Computed values

Cr2VO4 (space group Fd-3m) | GGA-PBEsol | magnetic moment 1.25 μB/atom
Fe4Ni (space group I4/m), (110) surface, 4.4 Å film | GGA-PBEsol | magnetic moment 2.42 μB/atom
NiZnSn<sub>2</sub> intermetallic (space group P-3m1) | LDA | volume 18.1 Å³/atom
Li3AsO4 (space group Pmn21), neutral O vacancy (site 1 of 3), 32-atom cell, from the pure elements | r²SCAN | formation energy 3.47 eV
SnPb<sub>3</sub>Se<sub>2</sub>Te<sub>2</sub> (space group I4/mmm) | LDA (remark: doubtful) | shear modulus (Hill average) 30.96 GPa | Young's modulus (Hill average) 77.99 GPa | Poisson's ratio (Hill average) 0.260 | longitudinal speed of sound in a polycrystal 3.420 km/s | transverse speed of sound in a polycrystal 1.948 km/s | elastic Debye temperature 209.0 K
dhcp Al (space group P63/mmc), neutral Al vacancy (site 2 of 2), 36-atom cell, from the pure elements | r²SCAN (remark: doubtful) | formation energy 0.85 eV
Au9HgSn2 (space group C2), (100) surface, 4.4 Å film | r²SCAN (remark: doubtful) | density of states within about 0.2 eV of the Fermi level 0.249 states/eV per atom
CrB-type YGe, (100) facet, 8.6 Å thin film | GGA-PBE | mean distance to the nearest neighbour 2.798 Å | distance between the film's outermost nuclei 6.455 Å | shortest distance between two atoms 2.565 Å
titanium tin selenide (TiSnSe<sub>4</sub>) (space group C2/m), sheet, number of layers: 1 | LDA (remark: doubtful: it includes the strain energy of another functional's geometry) | formation energy -0.61 eV/atom
In<sub>2</sub>Ga<sub>4</sub>As<sub>3</sub>P<sub>3</sub> (space group Cm) | HSE | calculated band gap 1.34 eV
cadmium mercury sulfide (CdHgS<sub>2</sub>) (space group P3m1), (11-20) facet, 6.3 Å thin film | PBE+D3(BJ) | ionization potential 5.94 eV
WGeSi (space group I4mm), (100) facet, 8.1 Å thin film | GGA-PBE (remark: doubtful: it includes the strain energy of another functional's geometry) | surface energy 2.25 J/m2